Simulation summary

RbHgTlCl6 (P312), (11-20) surface, 13.6 Å film by r2SCAN -> EA 5.0 eV
Fr₅AuBr₄(1 0 0) slab (No. 139), 7.8 Å film by HISS -> EA 1.9 eV
HfS₂Br₂ (No. 12), isolated sheet, 1 layer by r²SCAN+D3(BJ) -> EA 4.2 eV
Y2ScGaN4 (C2/m), (010) surface, 6.5 Å film by r2SCAN -> EA 1.8 eV